Within GGA-PBEsol, the NiRu(110) surface in P4/mmm (7.2 Å film) is found to have a mean density of states in a window of roughly ±0.2 eV centred on E_F of 1.717 states/eV per atom. WGeSi in I4mm was studied in r²SCAN, where its mean density of states in a window of roughly ±0.2 eV centred on E_F equals 0.121 states/eV per atom. Within optB86b-vdW+U, TiNbO4 in Cmmm is found to have a mean density of states in a window of roughly ±0.2 eV centred on E_F of 0.524 states/eV per atom. Within DFT-LDA, a nanosheet of VCrP2Se8 in C2 (1 layer) is found to have a mean density of states in a window of roughly ±0.2 eV centred on E_F of 0.511 states/eV per atom, a degree of spin polarisation around E_F of 77.04 % and a largest local magnetic moment (spin contribution) of 2.796 μB. the ordered PdGe0.5Si0.5(001) surface in P21 (16.1 Å film) was studied in GGA-PBE (remark: doubtful: the cells may differ in a second way, such as a distortion that only some of them made, so their differences needn't come from the stated change), where its mean density of states in a window of roughly ±0.2 eV centred on E_F equals 0.349 states/eV per atom. A slab model of the (001) surface of Ti2Ag (about 12 Å thick, with Hf for the outermost Ti) was studied in r²SCAN, where its mean density of states in a window of roughly ±0.2 eV centred on E_F equals 0.976 states/eV per atom. BiRuO3 in R3c was studied in GGA-PBE, where its mean density of states in a window of roughly ±0.2 eV centred on E_F equals 0.696 states/eV per atom, its shear modulus (VRH average) equals 51.84 GPa, its E_Hill equals 138.5 GPa, its C11 equals 264.6 GPa, its C12 equals 186.5 GPa and its C13 equals 97.18 GPa. Within GGA-PBEsol, CaPd2P2 in I4/mmm is found to have a mean density of states in a window of roughly ±0.2 eV centred on E_F of 0.361 states/eV per atom. the LiBeIrCu(110) surface in F-43m (9.8 Å film) was studied in GGA-PBE, where its mean density of states in a window of roughly ±0.2 eV centred on E_F equals 0.333 states/eV per atom. The (100) surface of Ti2GeSi3 in C2 (8.4 Å film) was studied in GGA-PBEsol, where its mean density of states in a window of roughly ±0.2 eV centred on E_F equals 0.505 states/eV per atom. the Pt2Si(101) surface in I4/mmm (6.6 Å film) was studied in rev-vdW-DF2, where its mean density of states in a window of roughly ±0.2 eV centred on E_F equals 0.230 states/eV per atom. the TiWC(11-20) surface in P3m1 (7.5 Å film) was studied in GGA-PBE, where its mean density of states in a window of roughly ±0.2 eV centred on E_F equals 0.815 states/eV per atom.